Calculated properties

When a Ga atom (bonded to 4 O at 1.81 to 1.92 Å) in amorphous InGaZnO4 of low density (4.75 g/cm³) (defect-free, quenched sample 8) is calculated with r2SCAN (remark: such values missed their lab check; a learned potential made the glass), the quadrupole coupling C_Q of ⁷¹Ga is -16.9 MHz and the field-gradient asymmetry η is 0.58.